LaYAuSi₃ (space group Fmmm, #69), 197Au Mössbauer spectrum by r²SCAN => quadrupolar splitting for Au 1.04 mm/s, EFG Vzz (Au) 9.71 ×10²¹ V/m², EFG asymmetry parameter η at the Au site 0.25
Ni₂Rh₉Ir (space group P4/mmm, #123), 193Ir Mössbauer spectrum by r²SCAN => quadrupolar splitting for Ir -0.17 mm/s, EFG Vzz (Ir) -1.07 ×10²¹ V/m², EFG asymmetry parameter η at the Ir site 0.00
La2Pd3AuZn4 (space group P-4m2), 197Au Mössbauer spectrum by r²SCAN => quadrupolar splitting for Au 0.75 mm/s, EFG Vzz (Au) 7.04 ×10²¹ V/m², EFG asymmetry parameter η at the Au site 0.00
Cu₂AuCl₆ (space group C2/c, #15), 197Au Mössbauer spectrum by r2SCAN+rVV10 => quadrupolar splitting for Au -0.16 mm/s, EFG Vzz (Au) -1.37 ×10²¹ V/m², EFG asymmetry parameter η at the Au site 0.67
AgAuP₃ (space group C2/m, #12), 197Au Mössbauer spectrum by r²SCAN => quadrupolar splitting for Au -5.89 mm/s, EFG Vzz (Au) -55.4 ×10²¹ V/m², EFG asymmetry parameter η at the Au site 0.11
HfIrAl₅ (space group P4/mmm, #123), 193Ir Mössbauer spectrum by r²SCAN => quadrupolar splitting for Ir 1.39 mm/s, EFG Vzz (Ir) 9.00 ×10²¹ V/m², EFG asymmetry parameter η at the Ir site 0.00
Co₆IrPt (space group P6̄m2, #187), 193Ir Mössbauer spectrum by r²SCAN => quadrupolar splitting for Ir -0.13 mm/s, EFG Vzz (Ir) -0.83 ×10²¹ V/m², EFG asymmetry parameter η at the Ir site 0.00
La₂Pd₃AuP₄ (space group P4̄m2, #115), 197Au Mössbauer spectrum by r²SCAN => quadrupolar splitting for Au -0.04 mm/s, EFG Vzz (Au) -0.41 ×10²¹ V/m², EFG asymmetry parameter η at the Au site 0.00
LaIrGa₄ (space group Cmcm, #63), 193Ir Mössbauer spectrum by r²SCAN => quadrupolar splitting for Ir 1.54 mm/s, EFG Vzz (Ir) 9.72 ×10²¹ V/m², EFG asymmetry parameter η at the Ir site 0.39
Sc₂Ir₆P (space group Fm3̄m, #225), 193Ir Mössbauer spectrum by r²SCAN => quadrupolar splitting for Ir -0.60 mm/s, EFG Vzz (Ir) -3.89 ×10²¹ V/m², EFG asymmetry parameter η at the Ir site 0.00
MnPd₂Cu₂Au (space group Pmc2₁, #26), 197Au Mössbauer spectrum by r²SCAN => quadrupolar splitting for Au 1.07 mm/s, EFG Vzz (Au) 8.76 ×10²¹ V/m², EFG asymmetry parameter η at the Au site 0.98
MgHf₂Ir₂ (space group P4/mbm, #127), 193Ir Mössbauer spectrum by r²SCAN => quadrupolar splitting for Ir 1.33 mm/s, EFG Vzz (Ir) 7.51 ×10²¹ V/m², EFG asymmetry parameter η at the Ir site 0.99
ScAuZn₃ (space group Imm2, #44), 197Au Mössbauer spectrum by r²SCAN => quadrupolar splitting for Au 0.62 mm/s, EFG Vzz (Au) 5.25 ×10²¹ V/m², EFG asymmetry parameter η at the Au site 0.87
Cr₂Co₅Ir (space group Amm2, #38), 193Ir Mössbauer spectrum by r²SCAN => quadrupolar splitting for Ir 1.81 mm/s, EFG Vzz (Ir) 11.7 ×10²¹ V/m², EFG asymmetry parameter η at the Ir site 0.11
Pd₅Pt₂Au₂ (space group P1̄, #2), 197Au Mössbauer spectrum by r²SCAN => quadrupolar splitting for Au 0.11 mm/s, EFG Vzz (Au) 0.91 ×10²¹ V/m², EFG asymmetry parameter η at the Au site 0.96
IrPdGe₂ (space group Pmc2₁, #26), 193Ir Mössbauer spectrum by r²SCAN => quadrupolar splitting for Ir 1.80 mm/s, EFG Vzz (Ir) 11.1 ×10²¹ V/m², EFG asymmetry parameter η at the Ir site 0.54
Ba₆AuP₂ (space group C2/m, #12), 197Au Mössbauer spectrum by r2SCAN+rVV10 => quadrupolar splitting for Au 1.99 mm/s, EFG Vzz (Au) 18.5 ×10²¹ V/m², EFG asymmetry parameter η at the Au site 0.28
Y₂AuZn₅ (space group Cmcm, #63), 197Au Mössbauer spectrum by r²SCAN => quadrupolar splitting for Au 2.74 mm/s, EFG Vzz (Au) 25.7 ×10²¹ V/m², EFG asymmetry parameter η at the Au site 0.17
SrScIr₄ (space group F4̄3m, #216), 193Ir Mössbauer spectrum by r²SCAN => quadrupolar splitting for Ir -3.43 mm/s, EFG Vzz (Ir) -22.3 ×10²¹ V/m², EFG asymmetry parameter η at the Ir site 0.00
BaAu₂In (space group P6₃/mmc, #194), 197Au Mössbauer spectrum by r²SCAN => quadrupolar splitting for Au 2.68 mm/s, EFG Vzz (Au) 25.2 ×10²¹ V/m², EFG asymmetry parameter η at the Au site 0.00
Fe₁₄IrGa (space group Cmmm, #65), 193Ir Mössbauer spectrum by r²SCAN => quadrupolar splitting for Ir 2.35 mm/s, EFG Vzz (Ir) 15.1 ×10²¹ V/m², EFG asymmetry parameter η at the Ir site 0.25
V₁₂IrSi₃ (space group Pmmm, #47), 193Ir Mössbauer spectrum by r²SCAN => quadrupolar splitting for Ir -0.92 mm/s, EFG Vzz (Ir) -5.38 ×10²¹ V/m², EFG asymmetry parameter η at the Ir site 0.84
BaAu₂Zn₂ (space group I4/mmm, #139), 197Au Mössbauer spectrum by r²SCAN => quadrupolar splitting for Au -1.06 mm/s, EFG Vzz (Au) -9.98 ×10²¹ V/m², EFG asymmetry parameter η at the Au site 0.00
BaIrPdIn₂ (space group P4/nmm, #129), 193Ir Mössbauer spectrum by r²SCAN => quadrupolar splitting for Ir -1.54 mm/s, EFG Vzz (Ir) -10.0 ×10²¹ V/m², EFG asymmetry parameter η at the Ir site 0.00
Nb₆VAu (space group Cmmm, #65), 197Au Mössbauer spectrum by r²SCAN => quadrupolar splitting for Au -0.89 mm/s, EFG Vzz (Au) -8.39 ×10²¹ V/m², EFG asymmetry parameter η at the Au site 0.11
La₂RhIrGa (space group P4/nmm, #129), 193Ir Mössbauer spectrum by r²SCAN => quadrupolar splitting for Ir 2.66 mm/s, EFG Vzz (Ir) 17.2 ×10²¹ V/m², EFG asymmetry parameter η at the Ir site 0.00
LaRhIrGa₂ (space group I4̄m2, #119), 193Ir Mössbauer spectrum by r²SCAN => quadrupolar splitting for Ir 1.51 mm/s, EFG Vzz (Ir) 9.78 ×10²¹ V/m², EFG asymmetry parameter η at the Ir site 0.00
Ba₂AuGe₃ (space group Fmmm, #69), 197Au Mössbauer spectrum by r²SCAN => quadrupolar splitting for Au 3.64 mm/s, EFG Vzz (Au) 34.3 ×10²¹ V/m², EFG asymmetry parameter η at the Au site 0.04
NiCu₁₄Au (space group Amm2, #38), 197Au Mössbauer spectrum by r²SCAN => quadrupolar splitting for Au -0.96 mm/s, EFG Vzz (Au) -8.70 ×10²¹ V/m², EFG asymmetry parameter η at the Au site 0.47
Ti₃AuC (space group P2₁/m, #11), 197Au Mössbauer spectrum by r²SCAN => quadrupolar splitting for Au -1.89 mm/s, EFG Vzz (Au) -17.1 ×10²¹ V/m², EFG asymmetry parameter η at the Au site 0.49
PdCuAu₂ (space group P4/mmm, #123), 197Au Mössbauer spectrum by r²SCAN => quadrupolar splitting for Au -0.98 mm/s, EFG Vzz (Au) -8.76 ×10²¹ V/m², EFG asymmetry parameter η at the Au site 0.60
YAgAu₂Zn₂ (space group P3̄m1, #164), 197Au Mössbauer spectrum by r²SCAN => quadrupolar splitting for Au 1.98 mm/s, EFG Vzz (Au) 18.7 ×10²¹ V/m², EFG asymmetry parameter η at the Au site 0.00